Calculations on the (Al_Si–N_O) defect complex in alpha-quartz SiO2 (space group No. 154) (charge 0, spin 1, about C1 symmetry, nucleus: O with 1 Si at 1.58 Å and 1 Al at 1.70 Å, 2.78 Å from the atom with the most spin) with DFT-HSE06 yield a PAW-sphere p spin population of the atom of 0.018 electrons.